Within HSE06 on r2SCAN geometries, an O atom (bonded to 2 Ga and 1 Zn; 2.86 Å from the defect) at interstitial H (charge -1; as H on metal; nearest metals Zn at 1.6 Å, Zn at 1.7 Å, Ga at 3.2 Å, Ga at 3.2 Å and Ga at 3.5 Å) in amorphous gallium zinc oxide with an atomic Ga:Zn ratio of 1:1 (remark: such values missed their lab check; a learned potential made the glass; usually not the lowest form at this charge; includes a lasting rearrangement of the glass) is found to have a ¹⁷O quadrupole coupling constant (C_Q) of 5.98 MHz.
Within r²SCAN, an O atom (bonded to 1 In and 3 Zn; to 1 In and 4 Zn without the defect; 1.76 Å from the defect) at interstitial H (charge -1; as a hydroxyl; nearest metals Zn at 2.3 Å, Zn at 2.4 Å, Zn at 2.5 Å, Zn at 2.5 Å and Zn at 2.5 Å) in amorphous In-Zn oxide (In:Zn = 1:3) (remark: such values missed their lab check; a learned potential made the glass; it may ionize in a larger cell; metals trap two of the electrons, and in HSE06 such forms are almost never as stable as charge +1) is found to have a ¹⁷O quadrupole coupling constant (C_Q) of 3.23 MHz and a ηQ of 0.20.
Within HSE06, Ge(Zr)-Mg(Zr) in monoclinic ZrO2 (charge -1, spin 1/2, about C1 symmetry, nucleus: Zr with 7 O at 2.01 to 2.33 Å, 2.16 Å from the atom with the most spin) (remark: this charge is never the stable one; the isotropic part lacks core polarization) is found to have an axial hyperfine parameter b of ⁹¹Zr (defined by A∥ = a + 2b) of -0.62 MHz.
Within RPBE on rescaled rev-vdW-DF2 geometries, substitutional Zr at a site 4.0 Å below the Rh(110) surface (remark: the same calculation in rev-vdW-DF2 missed its lab check on pure metals) is found to have an energy to replace one rhodium atom with zirconium using the elemental solids as reservoirs of -2.32 eV and a segregation energy E_seg with respect to the same type of site at a depth of 5.2 Å (negative if this site is favoured) of -0.15 eV.
Within HSE06 at r2SCAN's lattice, B(Al)-Be(Al) in 2H-AlN (C1-symmetric defect with net charge 0) is found to have an average B–N bond length over 3 bonds to the defect B of 1.634 Å and an average Be–N bond length over 3 bonds to the defect Be of 1.703 Å.
Within TASK on r2SCAN geometries, F-43m ZnSe with [Sb_Se] = 1.4×10²¹ cm⁻³ (6.25% of Se sites) (periodic dopants in charge state q = 0, undoped lattice parameters from r2SCAN, w/o SOC) (remark: not checked against measurements; its carriers are neither clearly free nor bound) is found to have a CBM shift upon doping, with host-core alignment of 0.194 eV, an unfolded spectral weight of the conduction band minimum of 95 %, a Sb contribution to the conduction band minimum of 2.6 % and a CBM exchange splitting ΔEex (minority − majority) of 0.010 eV.
Within PBEsol, ruthenium atoms randomly occupying copper lattice sites in Cu (Fm-3m) (c = 12.0/100 per lattice site) is found to have a crystallographic density Dx of 9.71 g/cm³ and a relative volume difference from the pristine crystal with the same number of sites (uncertain by 0.5 percentage points or more) of 3.3 %.
A Cl atom (bonded to 3 La of the surface) of reacted SiCl4 (split into Cl3Si (on La and O) and Cl (on La)) on bare hexagonal La2O3(0001) (coverage 0.83 per nm²) was studied in HSE06 ΔSCF on r2SCAN+rVV10 geometries (remark: its lab check passed, but had no case like this; other products may be lower; a little less sure, as it converged slowly), where its Cl 2p3/2 binding energy (referenced to the vacuum level of the adsorbate-free surface, calibrated to one measured line) equals 202.32 eV.
Within HSE06 on r2SCAN geometries, an O atom (neighbours Zn at 1.91 Å (which has 3 O), In at 2.14 Å (6 O), In at 2.20 Å (6 O); 2.99 Å from the defect) at an O vacancy holding one H (charge 0; as H on metal; the missing O was bonded to 1 In, 1 Ga and 1 Zn; nearest metals Zn at 1.7 Å, Ga at 1.8 Å, In at 2.3 Å, Zn at 3.4 Å and Zn at 3.5 Å) in non-crystalline In–Ga–Zn oxide with [In]:[Ga]:[Zn] = 5:1:6 (remark: not checked against measurements; a learned potential made the glass; it may ionize in a larger cell; this form is never the stable one in HSE06) is found to have a ¹⁷O isotropic hyperfine coupling constant of -47.8 MHz, an oxygen-17 principal hyperfine parameter A of smallest magnitude of -36.1 MHz, a ¹⁷O hyperfine coupling Ayy (intermediate-magnitude principal value) of -36.3 MHz and a ¹⁷O hyperfine principal value (largest in magnitude) of -70.9 MHz.
ZrO2:Ba (Pca2₁, 6.25% cation-site substitution, 3.12% of O sites vacant for charge balance) (Zr30Ba2O62 SQS supercell, one configuration, matched to the polar phase's (001) plane at +2% biaxial strain, own lowest-energy orientation) was studied in PBEsol (remark: not checked against measurements), where its pseudocubic short-axis length equals 5.005 Å, its intermediate pseudocubic lattice constant equals 5.150 Å and its largest of the three pseudocubic cell lengths equals 5.405 Å.
the homogeneous gas reaction in which RhCl3 and GeH4 swap ligands to yield RhHCl2 and GeH3Cl was studied in PBE0-D3(BJ)//ωB97X-D3(BJ) (remark: not checked against measurements; a ground state's spin is unsure), where its enthalpy barrier at 298 K with respect to the free reactants on the triplet potential energy surface equals -59.5 kJ mol⁻¹.
Within PBEsol ΔSCF on r2SCAN+rVV10 geometries, a surface Hf atom (bonded to 6 O, and to N of the adsorbate; 0.6 Å below the adsorbate-free surface's top heavy atom) beside intact adsorbed HfCp(NMe2)3 on bare monoclinic HfO2(001) (coverage 0.95 per nm²) (remark: its lab check passed, but had no case like this; the surface is metastable, as it has a lower form; partly dissociated, with a bond stretched by over 18%; a bond of the surface opens; less sure for a transition metal in a compound) is found to have a Hf 4f7/2 core-level shift with respect to the substrate line of -0.19 eV.